Computed values

CH3O adsorbate on Ru(0001) predosed with 1.3 dmbd per square nanometre, 1.59 nm² cell, dmbd: 2,3-dimethylbutadiene by r²SCAN+rVV10//rev-vdW-DF2 (remark: the same calculation in rev-vdW-DF2 missed its lab check on clean surfaces; the clean surface's cell may differ in width) -> change in adsorbate binding energy from the clean surface (positive = weakened, negative = strengthened) 0.15 eV
Zn(C2H5)2 adsorbed on the Mo(110) surface with 2.3 preadsorbed Cp ligands per nm², 1.75 nm² cell by RPBE//rev-vdW-DF2 (remark: the same calculation in rev-vdW-DF2 missed its lab check on clean surfaces; an adsorbed state may be short-lived; it may split as it lands; the clean surface's cell may differ in width) -> change in adsorbate binding energy from the clean surface (positive = weakened, negative = strengthened) 0.73 eV
NiCp(NO) adsorbed on Al/Ni-terminated NiAl(110) precovered with 12.8 Al per nm², 0.94 nm² cell by rev-vdW-DF2 (remark: this method missed its lab check on clean surfaces; the surface itself rearranges; it binds differently on the clean surface) -> change in adsorbate binding energy from the clean surface (positive = weakened, negative = strengthened) -1.20 eV
N2H4 adsorbed on the Rh(111) surface with 1.9 preadsorbed Cp ligands per nm², 1.57 nm² cell by optB88-vdW//rev-vdW-DF2 (remark: the same calculation in rev-vdW-DF2 missed its lab check on clean surfaces; the clean surface's cell may differ in width) -> change in adsorbate binding energy from the clean surface (positive = weakened, negative = strengthened) 0.29 eV
SiH2I adsorbed at Ni/Si-terminated NiSi(111) with 1.9 nm⁻² of pre-adsorbed dmap, 1.54 nm² cell, dmap: 1-dimethylamino-2-propoxide by RPBE//rev-vdW-DF2 (remark: the same calculation in rev-vdW-DF2 missed its lab check on clean surfaces; the layer has a lower arrangement that the search missed; the clean surface's cell may differ in width) -> change in adsorbate binding energy from the clean surface (positive = weakened, negative = strengthened) -0.37 eV
OH adsorbed on the Ir(111) surface with 3.1 preadsorbed acetylacetonate ligands per nm², 1.61 nm² cell, acac: acetylacetonate by rev-vdW-DF2 (remark: this method missed its lab check on clean surfaces; the layer rearranges into a lower form than its reference; an adsorbed state may be short-lived; the layer has a lower arrangement that the search missed; the search may have missed a lower arrangement of the layer; the clean surface's cell may differ in width) -> change in adsorbate binding energy from the clean surface (positive = weakened, negative = strengthened) 0.00 eV